1. MoTeS₄ (P2/m, no. 10), +3% biaxial strain in the (100) plane: OFR2 magnetization M 0.3 μB per atom
2. SrMo₂Ge₂C (P4/mmm, no. 123): BEEF-vdW atomic volume 18 Å³/atom